Simulation summary

crystal  method  result
CHA-SiO₂ (4 CF₂ bridges)  r²SCAN-D4  bulk modulus under uniform strain 34.1 GPa; mass density 1.88 g/cm^3
LaY[Rh(CN)₆]2 framework  Ours   (PBE-D4)  bulk modulus under uniform strain 20.9 GPa; H₂ binding energy (BE) 10.3 kJ mol⁻¹; diameter of the largest included sphere (Di) 4.25 Å